[scattering in proportion to the density of states in r²SCAN with spin-orbit coupling] Ag2CdSnTeSe3 (space group Cm), temperature: 300: thermoelectric power of the undoped compound at room temperature, with relaxation time inversely proportional to the density of states = -120 μV/K